Computed values

Sc2SSe2 (Immm); DFT-PBEsol; volume 22.2 Å³/atom
MgTiN2 (R-3m), +3% biaxial strain in the (0001) plane; hybrid DFT (HSE06); lattice constant a 3.088 Å; lattice constant c 14.75 Å; density 4.097 g/cm³; mean distance to the nearest neighbour 2.135 Å; shortest distance from Ti to its first shell of neighbours 2.101 Å; longest distance from Ti to its first shell of neighbours 2.101 Å